r²SCAN run on monoclinic Mg2BN2Br [C2/c] finished: theoretical energy gap = 3.96 eV
HSE06 run on monoclinic SnSH2 [Cm] finished: theoretical energy gap = 2.54 eV
optB88-vdW run on tetragonal BiSeO [I4/mmm] finished: theoretical energy gap = 0.38 eV
HSE06 run on CrB-type yttrium monosilicide, -1.6% uniaxial strain along [100] finished: theoretical energy gap = 0.00 eV [experiment: unstrained YSi (Cmcm): band gap 0 eV (metallic, no gap)]
SCAN+rVV10 run on ZrFe4Au [F-43m] finished: theoretical energy gap = 0.00 eV
HISS run on tetragonal BaMn2Sn2 [I4/mmm], +1.5% shear strain between [100] and [001] finished: theoretical energy gap = 0.00 eV
HSEsol run on orthorhombic PtIrNi2Al4 [Pmm2] finished: theoretical energy gap = 0.00 eV
optB88-vdW run on HfTaNbC2 [C2] finished: theoretical energy gap = 0.00 eV